Simulation summary

## orthorhombic MgZn10Ga2 (Fmmm)
r2SCAN results
Zn–Zn nearest-neighbor distance: 2.55 Å
nearest-neighbour bond length d(Zn–Ga): 2.60 Å
nearest-neighbour bond length d(Mg–Zn): 3.08 Å